{"compound": "Si", "space_group": "C2/m", "system": "(110) surface, 10.8 Å film, hydrogen-capped", "method": "LDA", "electron affinity χ [eV]": 3.60}
{"compound": "ScPt5Zn4(110) surface", "space_group": "P4/mmm", "system": "4.1 Å film", "method": "HSE06", "remark": "doubtful", "work function φ [eV]": 4.47}
{"compound": "ordered AlAs0.25P0.75", "space_group": "Pm-3m", "method": "SevenNet-0 (machine-learned potential)", "K0 [GPa]": 113}
{"compound": "ScVFe4", "space_group": "F-43m", "system": "Ta substituting for Sc, 1 in 4", "method": "mBEEF", "remark": "doubtful", "density of electronic states g(E) within roughly 0.4 eV on either side of the Fermi level [states/eV per atom]": 0.838, "spin polarisation in the vicinity of the Fermi level [%]": -39.90, "net spin magnetic moment per cell [μ_B]": 23.73, "maximum local spin moment [μ_B]": 2.447}